Calculated properties

- monoclinic Pb3STeSe (space group C2/m): PBEsol (remark: doubtful) electron effective mass m* 0.11 m_0
- trigonal CsCrVCl6(11-20) (space group P312), 6.2 Å film: HSE06 ionization energy 6.7 eV